Compound; System; Theory; Remark; Gibbs energy barrier at 25 °C (largest rise from the reactants or any minimum reached first) [kJ/mol]
HF-induced Si–O bond scission in Si(CH₃)(OH)₂–OSi(OH)₃ (low-k OSG cluster model) in water; 3 further explicit waters, etchant at 1 mol/L, an alternative to the lowest path found, associative path; LC-ωPBE-D3(BJ)/SMD//B3LYP-D4; this method missed its lab check; 78.3